Calculations on the 20 non-hydroxyl O atoms (those within 4 Å of the defect) at an O vacancy holding two H (charge +2; as one H on metal and a hydroxyl; the missing O was bonded to 2 Ga and 1 Zn; nearest metals Ga at 1.8 Å, Zn at 2.2 Å, Ga at 2.9 Å, Zn at 3.1 Å and Ga at 3.2 Å) in amorphous Ga-Zn-O with Ga:Zn = 1:1 with DFT-r2SCAN (remark: not checked against measurements; a learned potential made the glass; without the cell's charged background, about 0.2 eV higher per unit of positive charge) yield a mean initial-state O 1s binding-energy shift (relative to the same atoms without the defect) of 0.16 eV.